Computed values

crystal	space group	theory	result
K2RuO4 (potassium ruthenium oxide)	Pnma, #62	r2SCAN shifted to the HSE06 gap	long-wavelength index of refraction 1.87; electronic dielectric constant 3.48; refractive index at 589 nm 1.95; birefringence Δn at long wavelengths 0.061; refractive-index anisotropy at 589 nm 0.069; photon energy at which the direct absorption coefficient reaches 1 μm⁻¹ 2.69 eV
NdYS3	Pnma	r2SCAN shifted to the HSE06 gap	long-wavelength index of refraction 2.62; electronic dielectric constant 6.86; refractive index at 589 nm 2.83; birefringence Δn at long wavelengths 0.040; refractive-index anisotropy at 589 nm 0.033; photon energy at which the direct absorption coefficient reaches 1 μm⁻¹ 2.06 eV
ZnMn2F6 (zinc manganese fluoride)	P42/mnm, #136	r2SCAN+U shifted to the HSE06 gap	long-wavelength index of refraction 1.50; electronic dielectric constant 2.26; refractive index at 589 nm 1.52; birefringence Δn at long wavelengths 0.024; refractive-index anisotropy at 589 nm 0.024; Abbe number (ν_d) 69
Cs2CaH4	I4/mmm	r2SCAN shifted to the HSE06 gap	long-wavelength index of refraction 1.72; electronic dielectric constant 2.94; refractive index at 589 nm 1.76; birefringence Δn at long wavelengths 0.001; refractive-index anisotropy at 589 nm 0.002; Abbe number (ν_d) 21